DFT results

Within r2SCAN+rVV10 shifted to the HSE06 gap, CuAsO4 [C2/m] is found to have a static refractive index n(0) of 2.46, an electronic dielectric constant of 6.05, a refractive index n (λ = 589 nm) of 2.82, a static electronic birefringence of 0.915, a birefringence Δn at 589 nm of 1.305 and a threshold energy for direct absorption of 1 per micrometer of 2.59 eV.
Y₃Cu₂Ag₄ [No. 12] was studied in r²SCAN, where its volume-normalised absorption cross-section of a small spherical particle in water over 400–700 nm equals 32 μm²/μm³ and its volume-normalised absorption cross-section of a small spherical particle in water over 700–1350 nm equals 3.7 μm²/μm³.